Computed values

With DD-PBE0 on HSE06 geometries, we obtain for interstitial Cu in alpha-quartz SiO2 (P3221) (charge 0, spin 1/2, about C2 symmetry, nucleus: Cu with 2 O at 2.15 to 2.16 Å and 1 Si at 2.33 Å, part of the defect and with the most spin) (remark: transition-metal guests' couplings missed their lab check; this charge is never the stable one; the orbital term is left out, and may be large) a ⁶³Cu anisotropic HFCC T with A∥ = A_iso + 2T of 31.5 MHz.
With DD-PBE0 on HSE06 geometries, we obtain for Cu replacing Ti in rutile TiO2 (charge +2, spin 5/2, about C1 symmetry, nucleus: Cu with 6 O at 1.95 to 1.97 Å, part of the defect and with the most spin) (remark: transition-metal guests' couplings missed their lab check; a lower, rearranged state exists; the orbital term is left out, and may be large) a ⁶³Cu anisotropic HFCC T with A∥ = A_iso + 2T of -4.79 MHz.
With r²SCAN on HSE06 geometries, we obtain for Cu replacing Al in corundum (Al2O3) (charge -1, spin 1/2, about C1 symmetry, nucleus: Cu with 6 O at 1.92 to 2.16 Å, part of the defect and with the most spin) (remark: transition-metal guests' couplings missed their lab check; the orbital term is left out, and may be large) a ⁶³Cu anisotropic HFCC T with A∥ = A_iso + 2T of 278 MHz.
With DD-PBE0 on HSE06 geometries, we obtain for Cu replacing Si in 4H-SiC (4H polytype, charge +1, spin 1, on the hexagonal site of Si, about C1 symmetry, nucleus: Cu with 4 C at 2.00 to 2.02 Å, part of the defect, 2.01 Å from the atom with the most spin) (remark: transition-metal guests' couplings missed their lab check; the orbital term is left out, and may be large) a ⁶³Cu anisotropic HFCC T with A∥ = A_iso + 2T of -42.8 MHz.